First-principles data

[MACE-MPA-0 (machine-learned potential)] copper monosulfide (CuS) (space group #216): largest normal-mode wavenumber at the simulation cell's Brillouin-zone center = 279.2 cm⁻¹
[HSE] Sr4O2I3Br (space group #8): theoretical band gap = 4.45 eV
[PBEsol+D3] CaAl2Ge2O8 (space group #147): ΔEf = -2.50 eV/atom
[HSE06+D3(BJ)] La2SeF2Cl2 (space group #166), +2.4% uniaxial strain along [1-100], other dimensions held: theoretical smallest direct gap = 3.707 eV, energy difference ΔE with respect to the unstrained lattice = 5.175 meV/atom, uniaxial stress σ (positive in tension) = 3.069 GPa
[GGA-PBEsol] Hf2AsP (space group R3m): elastic constant C33 = 245.7 GPa, elastic constant C44 = 125.7 GPa, Hill-averaged Poisson ratio = 0.255, polycrystalline longitudinal sound velocity = 4.968 km s⁻¹, isotropic aggregate VS = 2.851 km s⁻¹, Debye temperature from elastic constants = 357.7 K
[r²SCAN] Y3As2 (space group #166): ΔEf = -1.38 eV/atom
[SevenNet-l3i5 (machine-learned potential)] SrRuIrS6 (space group #149): bulk modulus = 95 GPa
[MACE-MPA-0 (machine-learned potential)] HfIr7 (space group #225): polycrystalline longitudinal sound velocity = 5.209 km s⁻¹, isotropic aggregate VS = 2.923 km s⁻¹, Debye temperature from elastic constants = 392.8 K